DFT results

Formula & Symmetry & Theory & Width of the hyperbolic region [eV] & Mean imaginary part of the interband dielectric function from 800 to 2500 nm \\
\hline
Ca$_2$YScSe$_4$ & #10 & DFT (r2SCAN) & 0.10 & 3.3 \\
CaNiGa$_5$ & #123 & DFT (r2SCAN) & 0.00 & 44 \\
Mg$_6$In$_5$Sn & #71 & DFT (r2SCAN) & 0.00 & 24 \\
Zr$_3$Ir$_2$Pd & #65 & DFT (r2SCAN) & 0.00 & 46 \\